Simulation summary

Q: What does r2SCAN+rVV10 give for a single Zr adatom at a close-packed step of Ni(100) (remark: this method missed its lab check on barriers; the adatom is metastable, as it's lower once it enters or rearranges the surface)?
A: The terrace migration energy for hopping, upper terrace is 0.479 eV, the step-edge diffusion barrier (hopping along the step's foot) is 0.284 eV, the energy barrier for an adatom at the upper step edge to hop down to the lower terrace is 1.305 eV, the step-edge (Ehrlich–Schwoebel) barrier for interlayer hopping, descent saddle minus terrace saddle is 1.145 eV, the interlayer diffusion barrier by the exchange (push-out) mechanism, from the upper step edge is 0.553 eV and the excess energy of the exchange-descent transition state over the terrace-diffusion transition state is 0.393 eV.

Task: estimate the HSE06 result for a nearest-neighbor Si_Hf–C_O pair in monoclinic HfO2 (charge -1, spin 1/2, on the O site with 4 Hf at a mean 2.20 Å, about C1 symmetry, nucleus: C with 1 Si at 1.85 Å and 3 Hf at 2.33 to 2.51 Å, part of the defect and with the most spin) (remark: this charge is never the stable one).
Answer: isotropic HFCC for ¹³C 47.5 MHz, dipolar ¹³C hyperfine coupling constant T (A∥ = a_iso + 2T) 59.7 MHz, spin density integrated over the atom's Voronoi cell 0.715 electrons, site-projected net spin of s character (PAW sphere) 0.019 electrons and p-orbital spin population in the atom's PAW sphere 0.340 electrons

Q: What does HISS give for Ga vacancy near the pseudomorphic Al0.25Ga0.75N/GaN(0001) interface (1.0 Å from interface 2 into the Al0.25Ga0.75N facing the N-polar (000-1) face of GaN, bonded to 4 N) (remark: one site in one model; the defect moves or rebonds away from this site; not converged with the cell's size; a broken-symmetry spin state; the same calculation in HSE06 missed its lab check)?
A: The effective correlation energy U (negative for negative-U behavior), charge state +2 is -1.03 eV.

Task: estimate the DD-r2SCAN result for Cd_Ga in beta-Ga2O3 (C2/m, monoclinic) (6-coordinate Ga site, mean Ga–O bond length 2.00 Å, spin-only moments 1 μB (charge 0) and 0 μB (charge -1)) (remark: such values missed their lab check).
Answer: vertical emission energy for recombination of a conduction band electron with the defect in charge state 0 2.70 eV and optical ionization energy (vertical) for electron detrapping from charge -1 4.82 eV

Task: estimate the HSE06 on r2SCAN geometries result for an O atom (neighbours Zn at 1.94 Å (which has 3 O), Zn at 2.03 Å (4 O), In at 2.19 Å (6 O), In at 2.28 Å (6 O); 2.77 Å from the defect) at an O vacancy holding one H (charge -1; as H on metal; the missing O was bonded to 4 Zn; nearest metals Zn at 1.8 Å, Zn at 1.8 Å, Zn at 2.0 Å, Zn at 2.1 Å and Zn at 2.9 Å) in In-Zn-O in the amorphous phase (In:Zn at. ratio 1:2) (remark: such values missed their lab check; a learned potential made the glass; it may ionize in a larger cell; metals trap two of the electrons, and in HSE06 such forms are almost never as stable as charge +1).
Answer: ¹⁷O quadrupole coupling constant (C_Q) 2.51 MHz and electric field gradient asymmetry parameter 0.56

Task: estimate the HISS result for a germanium dangling bond back-bonded to three germanium atoms near the interface of HfO2 with Ge(001) (0.6 Å into the Ge from interface 1, the upper (001) face of Ge against HfO2, total charge +1, reaction: Ge-H → bare Ge + H in a nearby bond) (remark: one path at one site in one model; a route with other bond changes is lower; an end point may not be fully relaxed; may include a change elsewhere in the stack; the climb out of an intermediate well exceeds this barrier; more than one step, with one saddle converged; not checked against measurements).
Answer: activation energy of the reverse reaction 0.72 eV

Q: What does DD-r2SCAN give for a nearest-neighbor Ta_Zr–Sr_Zr pair in monoclinic ZrO2 (P21/c, monoclinic) (lowest-energy configuration for each charge state) (remark: the supercell may bias an open shell's anisotropy; not checked against measurements)?
A: The algebraically smallest eigenvalue of Pij, the elastic dipole tensor, in the -2 charge state with EF at the valence-band edge (positive if the crystal expands) is 7.8 eV, the intermediate principal double-force moment of the defect (elastic dipole, positive = expansive), charge -2, Fermi level at the top of the valence band is 13.5 eV and the maximum eigenvalue of the elastic dipole tensor Pij for q = -2 and EF = E_VBM (positive = expansive) is 21.7 eV.

Q: What does PBEsol give for polar Pca2₁ ZrO2 containing Er on 6.25% of cation sites together with compensating O-site vacancies on 1.56% of O sites ((001) film, equibiaxial strain 0%, one SQS realization (Zr30Er2O63), lowest unconstrained path found for polarization switching in 32 f.u.) (remark: not checked against measurements)?
A: The transition-state energy for polarization switching, relative to the initial polar state is 27.7 meV per formula unit.

Task: estimate the r2SCAN result for vacancy-mediated migration of rhodium in RuSi (Pm-3m, cubic) (replacing ruthenium, with a ruthenium-site vacancy as its partner) (remark: not checked against measurements).
Answer: solute–vacancy binding energy (positive = attractive) 0.22 eV

Q: What does r2SCAN + T-matrix and Boltzmann transport give for Nb_Ge in Ge (neutral charge state, 1 unpaired electron, off-site Nb, resembling a vacancy–interstitial pair, defect concentration 1 × 10²⁰ cm⁻³) (remark: this method missed its lab check; leaves out scattering by the defect's spin or reorientation; rough, as its electronic state depends on the k-points)?
A: The drop in κ_lat at T = 300 K is 55 % and the increase in thermal resistivity at 300 K is 20 m K/kW.

Task: estimate the r2SCAN+rVV10 result for the reaction Ge-O + CH3OH → Ge-OCH3 + H-O of one molecule with one Ge-O bond in non-crystalline GeO2 (lowest located in a site search for this bond type) (remark: barely checked against measurements; a learned potential made the glass; probably about 0.2 eV too low, to judge by coupled cluster on molecules; the attacked bond doesn't fully break).
Answer: ΔE‡ (relative to the separated gas molecule and glass) -0.26 eV

Task: estimate the HSE06 result for a NH2-treated Ga dangling bond (N3 back-bonded) near the SiO2/Al0.25Ga0.75N interface on the polar faces (0.6 Å from interface 1 on the Al0.25Ga0.75N side, metal-face Al0.25Ga0.75N(0001) in contact with SiO2) (remark: one site in one model; a lower structure may be missing; the passivant also bonds to other atoms; its depth differs with its charge; this method missed its lab check).
Answer: energy of the +2/0 transition level relative to the valence-band edge of Al0.25Ga0.75N 0.65 eV

Task: estimate the harmonic transition-state theory on r2SCAN+rVV10//rev-vdW-DF2 result for the reaction Ir(MeCp)(chd)* → Ir(MeCp)* + chd* on Ir(211) precovered with 5.5 H per nm² (1.82 nm² cell, chd: 1,3-cyclohexadiene) (remark: the same calculation in rev-vdW-DF2 missed its lab check on clean surfaces' barriers; an adsorbate's ring lies on the surface, and has nearly left its metal; may be too fast, as any rise to the separated fragments isn't counted).
Answer: log10 of the forward rate coefficient in s⁻¹ at 200 °C 9.5, log10 of the forward rate coefficient in s⁻¹ at 300 °C 10.1 and log10 of the forward rate coefficient in s⁻¹ at 400 °C 10.5

Task: estimate the r2SCAN result for a Ga atom (bonded to 4 O; 2.42 Å from the defect) at interstitial H (charge +1; as a hydroxyl; nearest metals Ga at 2.4 Å, Zn at 2.4 Å, Zn at 2.5 Å, Zn at 2.9 Å and Zn at 3.0 Å) in amorphous Ga-Zn oxide (Ga:Zn = 1:2) (remark: such values missed their lab check; a learned potential made the glass; includes a lasting rearrangement of the glass).
Answer: ⁷¹Ga quadrupole coupling C_Q (eQV_zz/h) -14.1 MHz and electric field gradient asymmetry parameter 0.67

Q: What does r2SCAN on HSE06 geometries give for Ca on Y's site next to Si on Y's site in cubic Y2O3 (Ia-3) (charge -1, spin 1/2, on the Y site with 6 O at a mean 2.28 Å and the Y site with 6 O at a mean 2.28 Å, about C1 symmetry, nucleus: O with 4 Y at 2.23 to 2.30 Å, 4.25 Å from the atom with the most spin) (remark: this charge is never the stable one; in a test radical the isotropic part was over 25% off the all-electron value)?
A: The ¹⁷O Fermi contact term is -19.6 MHz and the ¹⁷O anisotropic HFCC A_aniso (A∥ = A_iso + 2A_aniso) is -3.98 MHz.

Task: estimate the PBEsol result for Ag diffusion in bulk Ru (remark: the same calculation in r2SCAN missed its lab check).
Answer: energy of substitutional Ag relative to the lowest-energy Ag configuration there 0.00 eV and energy of the Ag_Ru–V_Ru pair relative to the most stable Ag state there 2.66 eV